MPB, on r²SCAN with the gap of HSE06 run on B24 Ge7 Sn1 [Cm] finished: smallest centre-to-centre separation of a waveguide pair at λ = 1550 nm = 1059 nm
MPB, on r²SCAN+rVV10 run on Hg3Mo8Se16 [R-3m], gap: own, wavelength: 1550, height: 310 finished: smallest centre-to-centre separation of a waveguide pair at λ = 1550 nm = 801 nm
MPB, on r²SCAN with the gap of HSE06 run on Ag1 B1 P4 Si2 [I-42m] finished: smallest centre-to-centre separation of a waveguide pair at λ = 1550 nm = 1006 nm
MPB, on r²SCAN with the gap of HSE06 run on Be1 Ge1 Os1 [Fdd2] finished: smallest centre-to-centre separation of a waveguide pair at λ = 1550 nm = 718 nm